r2SCAN+rVV10 predicts that a freestanding (0001)-oriented film of wurtzite GaN (P63mc, 6 cation layers thick) (2×2 supercell, 3 F⁻ adsorbed on the positive surface and as many H⁺ on the negative surface per 35 Å² cell) (remark: not checked against measurements) has a mean bond length of N bound to 3 cations (at the polarization's negative face) of 1.88 Å, a mean Bader charge of N bound to 3 cations (at the polarization's negative face) of -1.60 e, a mean bond length of NH bound to 3 cations (at the polarization's negative face) of 1.96 Å and a mean Bader charge of NH bound to 3 cations (at the polarization's negative face) of -1.10 e.